Simulation summary

1. Ta (tantalum) [Im-3m, No. 229], Ta-site Sc at the energy barrier top for 1/2[1-11] shear on (110): DFT (r2SCAN) Bader charge on Sc at the site closest to the fault plane 1.32 e, d<sub>min</sub>(Sc–X) at the site nearest the fault plane, X = any neighboring atom 2.917 Å, net atomic charge of Sc from Bader analysis, far from the fault 1.35 e, Sc nearest-neighbour distance far from the fault plane 2.93 Å, relaxation volume far from the fault 3.6 Å3
2. amorphous SiO2 with 4.1 OH per nm², reaction [C7H17NO2Si]H* + HfCl4 → [C7H17NO2Si]HfCl3* + HCl at a full inhibitor layer of (3-aminopropyl)triethoxysilane (bound by APTES + H* → SiC7H18NO2* + C2H6O; 1.4 per nm²), 1.45 nm² cell: optB88-vdW//r2SCAN+rVV10 (remark: not checked against measurements; from a constrained structure, not a true saddle; one patch of a glass that a learned potential made; the products lie above the transition state; the slab has a lower form) ΔE‡ relative to the separated reactants 0.24 eV
3. monoclinic hafnium oxide, B at the Hf position, charge -1, C1 symmetry, atom: the defect's B, with 3 O and 1 Hf as neighbours: DFT (r2SCAN) on-site force constant along the stiffest axis (all other atoms fixed) 52.4 eV/Å², self-force constant along the middle principal axis with the rest of the lattice frozen 38.3 eV/Å², self-force constant along the softest principal axis with the rest of the lattice frozen 16.4 eV/Å²
4. a-InGaZnO (In:Ga:Zn = 2:1:1), O atom (neighbours Ga at 1.84 Å (which has 4 O), Zn at 2.00 Å (4 O), In at 2.27 Å (5 O), In at 2.29 Å (5 O); 2.46 Å from the defect) at an O vacancy (charge +1; the missing O was bonded to 3 In and 1 Ga; nearest metals In at 1.9 Å, In at 2.0 Å, Ga at 2.4 Å, In at 2.8 Å and Zn at 3.3 Å): DFT (r2SCAN) (remark: not checked against measurements; a learned potential made the glass; it may ionize in a larger cell; this form is never the stable one in HSE06) ¹⁷O a<sub>iso</sub> -65.0 MHz, smallest-magnitude principal value of the ¹⁷O hyperfine tensor -57.6 MHz, intermediate-magnitude ¹⁷O A-tensor principal component -57.8 MHz, largest-magnitude principal component of the oxygen-17 hyperfine interaction -79.5 MHz